First-principles data

Compound & Symmetry & Method & Volume by a learned potential, on a structure that it relaxed and DFT didn't [Å³ per atom] & Formation energy by a learned potential, on a structure that it relaxed and DFT didn't [eV per atom] & Energy above rivals by a learned potential, on a structure that it relaxed and DFT didn't [meV per atom] \\
\hline
ZrTiSnSi3 & Cmcm & a learned potential, on a structure that the potential relaxed and DFT didn't & 17.00 & -0.476 & 95 \\